Calculated properties

According to AM05, Zn₃As₂ [Pn3̄m] has a density of states within about 0.2 eV of the Fermi energy of 0.195 states/eV per atom.